Calculated properties

Task: estimate the DFT-r2SCAN result for RuCu₃Al₃ [R3m, No. 160] (uniaxial strain ∥ [112̄0]: +1%).
Answer: mean lateral strain ε_lat -0.384 %

Q: What does DFT-r2SCAN give for MoWO6 [P4mm] (-0.8% uniaxial strain along [110])?
A: The mean lateral strain ε_lat is 0.205 %.

Task: estimate the DFT-r2SCAN result for PtCo₃Al₄ [P4/mmm, No. 123] (uniaxial strain ∥ [110]: +0.75%).
Answer: mean lateral strain ε_lat -0.194 %

Task: estimate the DFT-r2SCAN result for stannite-type CZGSe (uniaxial strain ∥ [110]: +3%).
Answer: mean lateral strain ε_lat -0.892 %

Task: estimate the DFT-r2SCAN result for V₂NbGa₂ [P4/mbm, No. 127] (uniaxial strain ∥ [110]: -0.8%).
Answer: mean lateral strain ε_lat 0.232 %

Q: What does DFT-r2SCAN give for Ga3PAsSb [P3m1] (-2% uniaxial strain along [0001])?
A: The mean lateral strain ε_lat is 0.386 %.

Task: estimate the DFT-r2SCAN result for infinite-layer SrCuO2 [P4/mmm] (-1.5% uniaxial strain along [001]).
Answer: mean lateral strain ε_lat 0.189 %

Task: estimate the r2SCAN+D3(BJ) result for 1T-niobium(IV) selenide (uniaxial strain ∥ [11̄00]: +1.2%).
Answer: mean lateral strain ε_lat -0.259 %

Task: estimate the DFT-r2SCAN result for YPd₅Se [P4/mmm, No. 123] (uniaxial strain ∥ [001]: +1.5%).
Answer: mean lateral strain ε_lat -0.599 %

Q: What does DFT-PBEsol give for ZrMnGe [I4/mmm, No. 139] (uniaxial strain ∥ [001]: +2.25%)?
A: The mean lateral strain ε_lat is -0.575 %.

Q: What does r2SCAN+D3(BJ) give for SnPt₂S₂Se₄ [P3m1, No. 156] (uniaxial strain ∥ [11̄00]: -2.4%)?
A: The mean lateral strain ε_lat is 1.034 %.

Task: estimate the DFT-r2SCAN result for Nb₇Ge [I4/mmm, No. 139] (uniaxial strain ∥ [110]: +3%).
Answer: mean lateral strain ε_lat -1.129 %

Q: What does DFT-r2SCAN give for TiCo₂As₂ [P3̄m1, No. 164] (uniaxial strain ∥ [11̄00]: +0.5%)?
A: The mean lateral strain ε_lat is -0.180 %.

Q: What does DFT-r2SCAN give for trigonal BaSi2 [P-3m1] (-2% uniaxial strain along [1-100])?
A: The mean lateral strain ε_lat is 0.597 %.

Q: What does DFT-r2SCAN give for ordered Cd₀.₂₅Hg₀.₇₅S [R3m, No. 160] (uniaxial strain ∥ [11̄00]: +1.6%)?
A: The mean lateral strain ε_lat is -0.603 %.

Task: estimate the DFT-r2SCAN result for Nb2Mo2CN3 [P3m1] (-2.4% uniaxial strain along [0001]).
Answer: mean lateral strain ε_lat 0.701 %

Task: estimate the DFT-PBEsol result for Fe₄CoIn₂ [R3̄m, No. 166] (uniaxial strain ∥ [0001]: +1.5%).
Answer: mean lateral strain ε_lat -0.404 %

Task: estimate the DFT-r2SCAN result for Sn₂Ge₅Te₇ [R3̄m, No. 166] (uniaxial strain ∥ [0001]: -2%).
Answer: mean lateral strain ε_lat 0.583 %

Q: What does DFT-PBEsol give for Cr₅Ge₃C [P6₃/mcm, No. 193] (uniaxial strain ∥ [0001]: -1.2%)?
A: The mean lateral strain ε_lat is 0.303 %.

Q: What does DFT-HSE06 give for tetragonal calcium titanium oxide [I4/mcm, No. 140] (uniaxial strain ∥ [001]: -2.25%)?
A: The mean lateral strain ε_lat is 0.711 %.

Task: estimate the DFT-HSE06 result for CaInVF₆ [P312, No. 149] (uniaxial strain ∥ [0001]: -1%).
Answer: mean lateral strain ε_lat 0.373 %

Task: estimate the DFT-r2SCAN result for In₃N₂Sb [P31m, No. 157] (uniaxial strain ∥ [0001]: -1%).
Answer: mean lateral strain ε_lat 0.300 %

Q: What does DFT-PBEsol give for Mn₃CoFe₆Ni₆ [I4mm, No. 107] (uniaxial strain ∥ [001]: +1.5%)?
A: The mean lateral strain ε_lat is -0.403 %.

Q: What does DFT-HSE06 give for InAlPAs [P3m1, No. 156] (uniaxial strain ∥ [11̄00]: -3%)?
A: The mean lateral strain ε_lat is 0.781 %.